r2SCAN run on Zn3BeO4 [Pmn2_1] finished: formation energy = -1.95 eV/atom
r2SCAN run on BaRuO4 [I4_1/a] finished: atomic volume = 16.7 Å³ per atom
r2SCAN run on V6Ni16Si7 [Fm-3m] finished: calculated density = 7.20 g/cm3, E_hull (compound itself excluded from the hull) = -19 meV per atom, cohesive energy Ec = 5.15 eV/atom, N(EF) = 0.64 per eV per atom
HSE06 run on Gd2Pd2O7 [Fd-3m] finished: computed min. direct gap = 2.98 eV, calculated density = 8.03 g/cm3, E_hull (compound itself excluded from the hull) = -43 meV per atom
r2SCAN run on KCr20S32 [Cm] (remark: the magnetic order is undecided) finished: total magnetic moment per atom = 0.85 μB/atom
r2SCAN+U run on Ca2FeTaO6 [P21/c], (010) surface finished: γ_surf = 1.36 J m-2
r2SCAN run on BaSr2Mn2O6(SeO3) [P2_1] finished: calculated density = 5.04 g/cm3, E_hull (compound itself excluded from the hull) = 105 meV per atom, cohesive energy Ec = 5.02 eV/atom
r2SCAN+rVV10 run on Cs8PdI6 [P4/mmm] finished: calculated density = 4.48 g/cm3, E_hull (compound itself excluded from the hull) = 48 meV per atom, cohesive energy Ec = 2.69 eV/atom
G0W0 from r2SCAN run on Sb2P2TeO8(PO4)2(P2O7) [R-3] finished: computed G0W0 band gap = 4.26 eV
r2SCAN+rVV10 run on LiBaMgGaSiN4 [P42] finished: bulk modulus B0 = 122 GPa
r2SCAN run on Y2Co3Ga [R-3m] finished: shear modulus = 46 GPa, modulus of elasticity = 120 GPa
vdW-DF3-opt2 run on CuAlP2Se6 [R3] finished: calculated density = 4.54 g/cm3, E_hull (compound itself excluded from the hull) = -7 meV per atom